Simulation summary

## monoclinic Si2CGe [Cm, no. 8], under uniaxial strain of -2.4% in the [100] direction
DFT-PBEsol results
lattice constant a: 18.00 Å
lattice constant b: 3.458 Å
lattice constant c: 6.014 Å
density: 3.939 g/cm³
mean distance to the nearest neighbour: 2.009 Å
shortest distance from Ge to its first shell of neighbours: 2.261 Å

## GeSi2C2Sn [P3m1]
DFT-PBEsol results
lattice constant a: 3.484 Å
lattice constant c: 8.754 Å
density: 4.900 g/cm³
mean distance to the nearest neighbour: 1.991 Å

## SrGa2PbO6 [R-3], at 3 GPa
DFT (r2SCAN) results
lattice constant a: 5.292 Å
lattice constant c: 17.61 Å
density: 6.186 g/cm³
mean distance to the nearest neighbour: 2.023 Å
mean distance from the Sr site to its 6 nearest neighbours: 2.503 Å

## monoclinic Ru2GeSi [P2_1, no. 4], under uniaxial strain of -0.8% in the [010] direction
DFT-PBE results
lattice constant a: 4.822 Å
lattice constant b: 4.778 Å
lattice constant c: 4.839 Å
density: 9.024 g/cm³
mean distance to the nearest neighbour: 2.429 Å
shortest distance from Ru to its first shell of neighbours: 2.414 Å